Calculated properties

r2SCAN ΔSCF on r2SCAN+rVV10 geometries run on amorphous Al2O3 surface with OH at an areal density of 7.2 nm⁻², Al atom (in C6H19AlN3; bonded to 3 N, and to O of the surface) of reacted Al(NMe2)3 (turned into C6H19AlN3 (with H from the slab, on Al and O)), coverage 0.90 per nm² (remark: its lab check passed, but had no case like this; one small patch, and a learned potential made the glass; the surface is metastable, as it has a lower form; its calibration, in a metal, may not carry over; other products may be lower) finished: core-level Al 2p3/2 binding energy (from the vacuum level of the adsorbate-free surface, calibrated to one measured line) = 79.26 eV